Calculated properties

1. amorphous SiO2 slab carrying 4.1 F atoms per nm² of surface, etch step (*O)3SiF + COF2(g) → (*O)2SiF2 + *OCOF (COF2 breaking the Si-O back bond), at the silicon atom that originally has one 1.56 Å Si-F bond and 1.61, 1.62 and 1.64 Å Si-O bonds, losing the 1.64 Å bond, 1.45 nm² per cell: transition-state theory on HSE06-D3(BJ)//r2SCAN+rVV10 with a CCSD(T) cluster correction (remark: r2SCAN+rVV10 missed its lab check on barriers; one patch of a glass that a learned potential made; one site of one small amorphous model; the surface is metastable, as it has a lower form) log10 of the reaction rate per free site in s⁻¹ from the gas phase at 1 Torr and 25 °C -29.5, log10 of the reaction rate per free site in s⁻¹ from the gas phase at 1 Torr and 250 °C -16.6, log10 of the reaction rate per free site in s⁻¹ from the gas phase at 1 Torr and 600 °C -9.5, log10 of the elementary-step rate constant in s⁻¹ from the adsorbed state at T = 25 °C -23.0, log10 of the elementary-step rate constant in s⁻¹ from the adsorbed state at T = 250 °C -8.3, log10 of the elementary-step rate constant in s⁻¹ from the adsorbed state at T = 600 °C -0.4
2. m-zirconia, Sr at the Zr position (Sr_Zr), spin magnetic moments of 0 and 1 μB in charge states 0 and -1, respectively, metastable in charge state 0: HISS (remark: one charge is never the lowest (negative U)) total mass-weighted distortion ΔQ (0/-1) 4.15 amu^½ Å, max. atomic displacement, 0/-1 0.56 Å
3. amorphous WO3, reaction W-O + HF → W-F + H-O of one molecule with one W-O bond, at one 1.71 Å bond picked for a low transition state, with the attacked W bonded to 5 O, and the leaving O to 1 W, at the transition state: r2SCAN+rVV10 (remark: a learned potential made the glass; its cells are open ones, with large voids; the attacked bond doesn't fully break; a higher saddle may lie on the way) Bader charge on W at the site of attack 2.97 e, Bader charge on the leaving O atom -0.94 e, QTAIM charge of the molecule's F atom -0.78 e, Bader charge q(H) of the transferred atom 0.73 e
4. H-Ge(111) surface with each top Ge atom singly terminated, etch step (*Ge)3Ge(OH) + H2O(g) + H2O(g) → (*Ge)2Ge(OH)2 + *GeH + H2O(g) (H2O breaking the Ge-Ge back bond, with a second H2O as the proton's relay), 1.25 nm² surface cell: r2SCAN+rVV10 (remark: its k-points omit Γ, so the gap may be too wide) slab LUMO energy vs. vacuum after reaction, with any gas-phase product removed -3.30 eV
5. V2N (divanadium nitride) (P-31m), O interstitial defect (O_i), another low-energy configuration, substitutional O on the N sublattice with the ejected N left off-lattice, O with 6 V and 1 N neighbors and 0.17 Å from the closest N site of the perfect crystal: PBEsol on rescaled r2SCAN geometries (remark: not checked against measurements) energy above the r2SCAN ground-state configuration (O coordinated by 6 V and 2 N, ZPE not included) 0.07 eV
6. beta-Ga2O3 (C2/m), W on Ga's site, charge 0, spin 3/2, on the Ga site with 6 O at a mean 2.00 Å, about Cs symmetry, nucleus: Ga with 6 O at 1.93 to 2.09 Å, 3.13 Å from the atom with the most spin, mean of 2 alike: HSE (remark: the isotropic part lacks core polarization) gallium-69 hyperfine parameter along the principal axis of weakest coupling 52.6 MHz, intermediate-magnitude principal value of the ⁶⁹Ga hyperfine tensor 52.8 MHz, principal value of A(⁶⁹Ga) with the greatest magnitude 55.1 MHz
7. SiH3(NMe2) adsorbed on Pt(111), with a quarter layer of O in fcc hollows (2×2), associative (non-dissociative) adsorption at 0.94 nm⁻²: r2SCAN+rVV10 (remark: not checked against measurements; at best metastable, as a reacted form is lower in r2SCAN+rVV10) E_ads (negative for stable adsorption) -1.22 eV
8. ordered Hf0.5Zr0.5O2 (Pc), C–Ga defect pair (C_O–Ga_Hf), polar orthorhombic phase, alternating Hf/Zr (001) layers, charge state 0, S = 1/2, O site coordinated by 2 Hf and 1 Zr (average distance 2.11 Å), approximately C1 symmetry: DD-PBE0 on HSE06 geometries (remark: this charge is never the stable one) total net spin on carbon atoms 0.75 electrons, total net spin on gallium atoms 0.01 electrons, total net spin on hafnium atoms 0.02 electrons, total net spin on oxygen atoms 0.20 electrons, total net spin on zirconium atoms 0.02 electrons
9. near-interfacial H_i defect in an a-HfO2/a-In2O3 stack, d = 3.2 Å from interface 1 into a-In2O3, bonding: 1 O (q = +1), 1 In (q = -1), EF = VBM of a-In2O3, reference: molecular H2: r²SCAN (remark: one site in one model; not converged with the cell's size; not checked against measurements) E^f (q = -1) 3.15 eV
10. isolated Sb adatom at the B-type step (triangular microfacet) on Al(111): transition-state theory on PBEsol with r2SCAN+rVV10's prefactor (remark: the same calculation in r2SCAN+rVV10 missed its lab check on barriers) step-edge diffusion hop rate per path along the lower side of the step at 25 °C 360 s⁻¹, step-edge diffusion hop rate per path along the lower side of the step at 100 °C 29000 s⁻¹, step-edge diffusion hop rate per path along the lower side of the step at 250 °C 4.5e+06 s⁻¹, step-edge diffusion hop rate per path along the lower side of the step at 400 °C 7.2e+07 s⁻¹
11. amorphous Ga-Zn oxide (Ga:Zn = 2:1), O atom (bonded to 2 Ga and 1 Zn; 2.34 Å from the defect) at interstitial H (charge +1; as a hydroxyl; nearest metals Zn at 2.4 Å, Ga at 2.4 Å, Ga at 2.6 Å, Zn at 2.6 Å and Ga at 2.8 Å): r²SCAN (remark: such values missed their lab check; a learned potential made the glass; includes a lasting rearrangement of the glass) oxygen-17 quadrupolar coupling C_Q 5.97 MHz, EFG asymmetry parameter η 0.34
12. a Si vacancy near the interface of Si4O5N2 on Si(001), 5.1 Å into the Si from interface 1, at a site bonded to 4 Si: HSE (remark: one site in one model; one charge is only metastable; this method missed its lab check) energy of the -1/-2 charge transition level above the valence-band maximum of silicon 1.25 eV, thermodynamic transition level (-1/-2), energy below the conduction band minimum of Si -0.12 eV, -1/-2 trap level above the valence band edge of amorphous Si4O5N2 3.76 eV, CTL (-1/-2) depth below the a-Si4O5N2 CBM 2.25 eV
13. HfO2/Ge(001) interface, added Cl atom (bonded to 1 Ge at 2.11 Å; 0.9 Å into the amorphous HfO2 from the interface) at a Ge dangling bond (backed by two Ge and one O) with added Cl (charge 0; 0.1 Å into the amorphous HfO2 from the interface) in a stack: HSE06 ΔSCF (remark: atoms' shifts narrowly missed their lab check; one small model of the interface) Cl 2p3/2 peak position in binding energy (zero at the Ge VBM, one-point experimental calibration) 198.34 eV
14. hydroxylated hexagonal La2O3(0001) surface with 10.0 OH/nm², band of the bend of OH bonded to three La (the 3rd highest in wavenumber of 3 such; 2 modes per cell) at the reacting site before the step O-HfCl3* + H2O → O-HfCl2(OH)* + HCl (earlier: HfCl4 binds at O-H and loses Cl as HCl), cell area 1.2 nm²: GGA-PBEsol (remark: such values missed their lab check in r2SCAN+rVV10; one of several forms of this termination; less sure, as it couples to atoms that were held) harmonic band position averaged over modes with intensities as weights 614 1/cm
15. the reaction NiCl* → Ni* + Cl* on Ni-terminated δ-Ni2Si(100) (axes b < a < c) precovered with 15.3 Si per nm², 1.05 nm² cell: optB88-vdW//rev-vdW-DF2 (remark: the same calculation in rev-vdW-DF2 missed its lab check on clean surfaces' barriers; a bond is so stretched that an adsorbate may be little more than its pieces; the barrier may be far too high, as the path may not begin at the reactant's lowest pose) activation barrier relative to the adsorbed reactant 0.47 eV
16. monoclinic hafnium oxide, Si–vacancy defect pair (Si_Hf–V_O), O site, CN = 3 (Hf), d_avg = 2.08 Å, M = 1 μB (q = +1), 0 μB (q = 0), metastable at q = +1: HSE (remark: one charge is never the lowest (negative U); such values missed their lab check) emission FWHM at 0 K for electron capture in charge state +1 0.54 eV
17. Pd2Si (palladium silicide) (P-62m), W diffusing by the vacancy mechanism, Pd-site substitutional–vacancy pair, vacancy also on the Pd site: PBEsol on r2SCAN geometries (remark: the same calculation in r2SCAN missed its lab check) Q at fixed vacancy concentration 1.49 eV
18. p(2×1)-O/Mo(110) (0.5 ML, threefold hollow), In atom (in C2H6In; bonded to 2 C, and to 2 O of the surface) of the adsorbed product of the step InMe3 → InMe2* + Me*, adsorbate coverage of 0.89 per nm²: RPBE ΔSCF on r2SCAN+rVV10 geometries (remark: its lab check passed, but had no case like this; its calibration, in a metal, may not carry over; the product may have lower forms) BE(In 3d5/2) relative to the Fermi edge with single-line experimental calibration 445.14 eV
19. ZnO:V (P63mc, [V] = 1.2×10²¹ cm⁻³, 2.78% of Zn sites), periodic charge-neutral doping, pristine r2SCAN lattice constants, SOC not included: r²SCAN (remark: not checked against measurements) mean energy of the minority-spin V d level in the conduction band above the valence band edge 4.64 eV, minimum energy of the minority-spin V d band within the conduction band, measured from the valence-band edge 4.11 eV, E_top(V d, minority spin, in CB) − E_VBM 5.13 eV, occupancy of the minority-spin V d level in the conduction band 0.0 %, V projection of the minority-spin V d-like band in the CB 64 %
20. PbZr0.5Ti0.5O3(001) slab in the tetragonal P4mm phase between two O-terminated IrO2(101) contacts held at equal potential, 11 cation planes thick, ending in (Zr,Ti)O2, ordered alloy, rutile IrO2 strained to fit the film, abrupt single-domain model: LDA on r2SCAN+rVV10 geometries (remark: the same calculation in r2SCAN+rVV10 missed its lab check; the electrode is strained by up to 5.9%; an electrode reconstructed; includes any change in the interface's bonding) ferroelectric modulation of the electron barrier height (polarisation away from minus towards the electrode) 1.05 eV
21. a-Ga-Zn-O (cation ratio Ga:Zn = 1:5), O atom (bonded to 4 Zn; 3.89 Å from the defect) at an O vacancy holding two H (charge 0; as two H on metals; the missing O was bonded to 4 Zn; nearest metals Zn at 1.6 Å, Zn at 2.1 Å, Zn at 2.1 Å, Zn at 2.7 Å and Zn at 3.5 Å): r²SCAN (remark: not checked against measurements; a learned potential made the glass; includes a lasting rearrangement of the glass; with the core hole its sign may differ) O 1s BE shift (initial state only) vs. mean O BE of the defect-free film 0.11 eV, initial-state O 1s core-level shift (CLS) from the same atom's binding energy in the pristine structure -0.01 eV
22. Pb-doped Sr5Ti4O13 (Ruddlesden-Popper phase, 1 Sr replaced per 2 formula units), at zero stress, P1 phase, undistorted RP axes with a ≤ b: GGA-PBEsol (remark: the same calculation in PBEsol on the r2SCAN+rVV10 structure missed its lab check) a-axis high-frequency permittivity ε∞ 6.13, b-axis optical permittivity 6.05, high-frequency relative permittivity parallel to the c axis 5.95
23. GaAs (gallium arsenide), O–Sn defect pair (O_As–Sn_Ga), charge +1, spin 1/2, about C3v symmetry, nucleus: As with 4 Ga at 2.45 to 2.46 Å, 6.26 Å from the atom with the most spin, mean of 3 alike: HSE (remark: this charge is never the stable one; the isotropic part lacks core polarization; in a test radical the isotropic part was over 25% off the all-electron value) ⁷⁵As isotropic hyperfine coupling constant a_iso 22.4 MHz, ⁷⁵As anisotropic hyperfine constant b (A∥ = a + 2b) 7.75 MHz
24. amorphous In-Ga-Zn oxide (In:Ga:Zn = 2:3:1), O atom (bonded to 1 In and 3 Ga; 3.02 Å from the defect) at an O vacancy with one H 6.0 Å away (charge -1; as H on metal; the missing O was bonded to 1 In and 2 Ga; the metals nearest to the vacant site are In at 2.0 Å, Zn at 2.3 Å, Ga at 2.5 Å, Ga at 3.0 Å and In at 3.1 Å): r²SCAN (remark: not checked against measurements; a learned potential made the glass; it may ionize in a larger cell; metals trap two of the electrons, and in HSE06 such forms are almost never as stable as charge +1; without the cell's charged background, about 0.2 eV higher per unit of positive charge; with the core hole its sign may differ) O 1s BE shift (initial state only) vs. mean O BE of the defect-free film 0.38 eV, initial-state O 1s core-level shift (CLS) from the same atom's binding energy in the pristine structure -0.43 eV
25. bare CoSi2(111), ending in a Si-Co-Si trilayer, ordered monolayer of the thiol C12H26S (R-SH → RS* + ½ H2, R = dodecyl), packing density 4.1 molecules/nm², 2 per supercell: optB88-vdW on rev-vdW-DF2 geometries (remark: this kind of calculation missed its lab check; such changes were mostly too negative; noisy by about 0.05 eV) overlayer-induced change in work function ΔW -1.64 eV
26. Ge4Se3S (P-1), interstitial Au, an ordered alloy, in the growth that favours it most, with chemical potentials relative to the elements of 0 eV for Au: r2SCAN+rVV10 with HSE06 band edges + a hydrogenic model with r2SCAN's band mass (remark: a lower state may be missing; not checked against measurements) E_form at the VBM (q = 0) 2.06 eV
27. N_O near the Al2O3/Al0.25Ga0.75N(0001) interface, 2.9 Å into the amorphous Al2O3 from interface 2, the N face, (000-1), of Al0.25Ga0.75N against Al2O3, at a site bonded to 3 Al, Fermi level at the VBM of Al0.25Ga0.75N, against N2 molecules and O2 molecules: HISS (remark: one site in one model; its depth differs with its charge; not checked against measurements) E^f (q = +1) 5.30 eV
28. the gas-phase dissociative electron attachment e⁻ + Ta(SiH3)Cl4 → Ta(SiH3)Cl3⁻ + Cl: CCSD(T)//ωB97X-D3(BJ) (remark: not checked against measurements) thermochemical threshold Eth(0 K) 1.81 eV
29. amorphous mixed oxide of indium, gallium and zinc in the atomic proportions 1:1:2, Zn atom (bonded to 4 O; 3.68 Å from the defect) at interstitial H (charge +1; as a hydroxyl; nearest metals Ga at 2.5 Å, In at 2.6 Å, In at 2.7 Å, Ga at 2.9 Å and Zn at 3.0 Å): r²SCAN (remark: not checked against measurements; a learned potential made the glass; without the cell's charged background, about 0.2 eV higher per unit of positive charge; with the core hole its sign may differ) Zn 1s BE shift (initial state only) vs. mean Zn BE of the defect-free film 0.07 eV, initial-state Zn 1s core-level shift (CLS) from the same atom's binding energy in the pristine structure 0.20 eV
30. aniline adsorbed on amorphous Si3N4 with 4.3 F and 4.3 NH per nm², coverage 0.86 per nm², intact: r2SCAN+rVV10 (remark: one small patch, and a learned potential made the glass; the surface is metastable, as it has a lower form) shortest N-Si bond length between adsorbate and surface 2.12 Å, shortest hydrogen bond (N-H···N), adsorbate H to acceptor 2.04 Å, largest change in C-N bond length on adsorption 0.045 Å, largest change in N-H bond length on adsorption 0.018 Å
31. MoOCl4* dissociation into MoCl4* and O* on Si-terminated Mo3Si(110) with 7.4 preadsorbed Cl atoms per nm², surface cell area 1.35 nm²: optB88-vdW//rev-vdW-DF2 (remark: the same calculation in rev-vdW-DF2 missed its lab check on clean surfaces' barriers; the layer rearranges into a higher form than its reference, and a lower one may exist; any barrier to entering the layer is left out) transition-state energy relative to the gas-phase reactant 0.19 eV
32. product complex of the gas-phase ligand exchange PtH(CH3)(cod) + BH3 → PtH2(cod) + BH2CH3, singlet; cod: 1,5-cyclooctadiene: ωB97X-D3(BJ) d(Pt–C) for the bond broken by the reaction 3.47 Å, Pt–C Mayer BO (bond cleaved in the reaction) 0.00, d(B–H) for the bond broken by the reaction 1.33 Å, B–H Mayer BO (bond cleaved in the reaction) 0.56, platinum–hydrogen distance for the bond that the reaction forms 1.82 Å, Pt-H Mayer bond order (bond formed by the reaction) 0.36